HISS+SOC predicts that intermetallic TaCoCuAl in F-43m has a calculated smallest valence-to-conduction band gap at the same k-point of 1.248 eV. TASK predicts that the (010) surface plane of LiSeAsS in Cm (10.6 Å film) has a calculated smallest valence-to-conduction band gap at the same k-point of 1.546 eV. HSE12s gives the (100) surface plane of ordered Cd0.6Zn0.4S in Imm2 (7.9 Å film) a calculated smallest valence-to-conduction band gap at the same k-point of 3.006 eV. HISS predicts that Ag2Se (silver selenide) in Pnma has a calculated smallest valence-to-conduction band gap at the same k-point of 0.443 eV. As measured, Ag2Se (β, orthorhombic, P212121) has a band gap of 0.15 eV (bulk). HSE gives the (001) surface of KAuI4 in P21/c (13.5 Å film) a calculated smallest valence-to-conduction band gap at the same k-point of 1.349 eV. HSE06+D3 predicts that a sheet of Mo2S3Se in Pmc21 (2 layers) has a calculated smallest valence-to-conduction band gap at the same k-point of 1.843 eV. TASK predicts that beta-MoZnO4 has a calculated smallest valence-to-conduction band gap at the same k-point of 3.109 eV. Measurements on it find a band gap of 3.22 eV (wolframite). HSE gives the (100) surface plane of CdHg2S3 (cadmium mercury sulfide) in I-4m2 (6.2 Å film) a calculated smallest valence-to-conduction band gap at the same k-point of 1.893 eV.